Computed values

V₂Ru (space group I4/mmm) by PBEsol => atomic volume 13.0 Å^3/atom
FeSi (space group Pm-3m), +2% biaxial strain in the (111) plane by PBEsol => atomic volume 10.4 Å^3/atom
Tl2HSeBr (space group P21/m) by r2SCAN+rVV10 => atomic volume 26.9 Å^3/atom
TiVMoTe₆ (space group Cm) by rVV10 => atomic volume 26.9 Å^3/atom